r2SCAN predicts that tetragonal Zr$_3$HfO$_8$ (P4/mmm) (at 1.5 gigapascals) has a volume of 10.9 Å³ per atom.
MACE-MPA-0 (machine-learned potential) predicts that Ta2WN3 (P-6) has a volume of 10.8 Å³ per atom.
PET-MAD-S 1.6 (machine-learned potential) gives SiSn (Pm-3m) a volume of 20.8 Å³ per atom.
GFN1-xTB (tight binding) gives WSSe (P-6m2) (-3% biaxial strain in the (0001) plane) a volume of 17.0 Å³ per atom.